Calculations on the rock-salt CaTe(110) surface (4.5-Å-thick slab) with DFT-LDA yield a calculated smallest direct gap of 2.228 eV.

Calculations on the Cd2MgS3(11-20) surface (P3m1, no. 156) (6.1-Å-thick slab) with HSE06@PBE yield a calculated smallest direct gap of 3.147 eV.

With HSE06@PBE, we obtain for layered alpha-LiAlO2 a calculated smallest direct gap of 8.417 eV.

Calculations on the InGaAlAs3(10-10) surface (P6_3mc, no. 186) (10.6-Å-thick slab) with DFT-LDA yield a calculated smallest direct gap of 0.765 eV.

Calculations on a 2D sheet of BiSb3Se4Te2 (Pm, no. 6) (2-layer stack) with PBE+D3(BJ) yield a calculated smallest direct gap of 0.515 eV.

Calculations on a (001) film of MgO (about 10 Å thick, with Ge for the outermost Mg) with HSE06 hybrid DFT yield a calculated smallest direct gap of 3.422 eV.

Calculations on the Zn2SeTe(11-20) surface (P3m1, no. 156) (4.1-Å-thick slab) with HSE06@PBE yield a calculated smallest direct gap of 3.613 eV. In experiments on bulk ZnSe0.5Te0.5 (alloy, F-43m), the band gap is 2.3 eV.

With LAK, we obtain for HfSnS4 (Imma) a calculated smallest direct gap of 1.091 eV.

With DFT (PBE), we obtain for a (110)-oriented film of InSb (thickness ≈ 11 Å, As substituted for the outermost Sb) a calculated smallest direct gap of 0.541 eV.

Calculations on Cd3Hg2S4Se (R3m, no. 160) with PBE0 yield a calculated smallest direct gap of 1.539 eV.

With HSE06@PBE, we obtain for the (11-20) surface of BAlNP (R3m) (4.7 Å film) a calculated smallest direct gap of 1.394 eV.

Calculations on the SnGe(10-10) surface (P6_3mc, no. 186) (11.2 Å layer with hydrogen surface passivation) with r2SCAN meta-GGA yield a calculated smallest direct gap of 0.687 eV.